Simulation summary

## tetragonal MgAs2 (I4_122)
r2SCAN results
in-plane electron effective mass m*ab: 0.22 m0
c-axis electron effective mass: 0.13 m0

## orthorhombic RbLuZnSe3 (Cmcm)
r2SCAN+rVV10 results
electron effective mass along a: 0.24 m0
c-axis electron effective mass: 1.1 m0
b-axis electron effective mass: 1.6 m0

## trigonal Ag6BrCl5 (P3m1)
r2SCAN+rVV10 results
in-plane electron effective mass m*ab: 0.27 m0
c-axis electron effective mass: 0.39 m0

## orthorhombic C12H16Cu2N8 (Fdd2)
r2SCAN+rVV10 results
electron effective mass along a: 4.0 m0
c-axis electron effective mass: 7.0 m0
b-axis electron effective mass: 36 m0

## Sr2SnO4 (Cmce)
r2SCAN results
c-axis electron effective mass: 0.37 m0
electron effective mass along a: 0.37 m0
b-axis electron effective mass: 0.51 m0

## tetragonal Ag2MgTiS4 (I-4)
r2SCAN results
in-plane electron effective mass m*ab: 1.4 m0
c-axis electron effective mass: 2.1 m0

## rhombohedral CaIn2As2O7 (R32)
r2SCAN results
in-plane electron effective mass m*ab: 1.0 m0
c-axis electron effective mass: 1.0 m0

## C17H15ClO3S (P-1)
r2SCAN+rVV10 results
electron effective mass me* at 5° to [10−1]: 3.0 m0
me* at 8° from b: 8.4 m0
electron effective mass me* at 22° to [1−11]: 42 m0

## triclinic C11H8IN3O (P-1)
r2SCAN+rVV10 results
electron effective mass in a direction tilted 19 degrees from the perpendicular to the ab plane: 3.4 m0
effective mass of conduction electrons along a direction inclined 21° to the reciprocal lattice vector a*: 12 m0
me* at 3° from b: 33 m0

## La2MgCrO6 (C2/m)
r2SCAN+U results
b-axis electron effective mass: 1.1 m0
c-axis electron effective mass: 2.8 m0

## monoclinic PtTiS4 (P2/m)
r2SCAN+rVV10 results
electron effective mass perpendicular to the bc plane: 0.42 m0
b-axis electron effective mass: 0.88 m0
c-axis electron effective mass: 3.6 m0

## monoclinic Rb2Y2NpS6 (C2/m)
r2SCAN+rVV10 results
b-axis electron effective mass: 2.1 m0
electron effective mass along a: 5.6 m0

## rhombohedral GeSb2Te4 (GST124) (R3m)
r2SCAN+rVV10 results
in-plane electron effective mass m*ab: 0.23 m0
c-axis electron effective mass: 0.89 m0

## monoclinic CaY2Si2S8 (Cc)
r2SCAN results
b-axis electron effective mass: 3.3 m0
electron effective mass perpendicular to the ab plane: 4.0 m0
electron effective mass along a: 12 m0

## monoclinic Sr3CaTi4O12 (C2)
r2SCAN results
electron effective mass along [10−1]: 0.55 m0
electron effective mass along [101]: 1.2 m0
b-axis electron effective mass: 1.2 m0

## orthorhombic BaSrZr2O6 (Cmmm)
r2SCAN results
c-axis electron effective mass: 0.38 m0
electron effective mass along a: 0.45 m0
b-axis electron effective mass: 1.7 m0

## monoclinic CuMgMn3O8 (C2/m)
r2SCAN+U results
effective mass mn* for electrons 13° away from the a axis: 0.86 m0
b-axis electron effective mass: 1.3 m0
electron effective mass in a direction tilted 13 degrees from the perpendicular to the ab plane: 1.7 m0

## rhombohedral CdCoF6 (R-3)
r2SCAN+U results
in-plane electron effective mass m*ab: 24 m0

## GaCr5S8 (Cm)
r2SCAN results
electron effective mass at 3° from the c axis: 1.5 m0
b-axis electron effective mass: 1.6 m0
effective mass of conduction electrons along a direction inclined 3° to the reciprocal lattice vector a*: 6.1 m0

## triclinic C22H24S2 (P-1)
r2SCAN+rVV10 results
effective mass mn* for electrons 13° away from the a axis: 4.5 m0
electron effective mass m* along a direction tilted 14° from the reciprocal axis b*: 10 m0
electron effective mass in a direction tilted 7 degrees from the perpendicular to the ab plane: 39 m0

## tetragonal Sr10MgRu4O20 (I4/m)
r2SCAN results
in-plane electron effective mass m*ab: 3.0 m0

## trigonal ZnTa2O6 (zinc tantalate) (P321)
r2SCAN results
in-plane electron effective mass m*ab: 6.1 m0
c-axis electron effective mass: 0.87 m0

## rhombohedral Tl2Np3SnS8 (R3m)
r2SCAN+rVV10 results
in-plane electron effective mass m*ab: 20 m0

## monoclinic K2GeOS2 (C2/m)
r2SCAN+rVV10 results
effective mass mn* for electrons 7° away from the a axis: 0.37 m0
electron effective mass in a direction tilted 7 degrees from the perpendicular to the ab plane: 0.43 m0
b-axis electron effective mass: 0.63 m0